- monoclinic Sc₄GeTe₄ [C2/m]: r²SCAN+U volume 27.0 Å³ per atom
- Ca3Ac2Si4 [P21/c]: r²SCAN calculated band gap 0.28 eV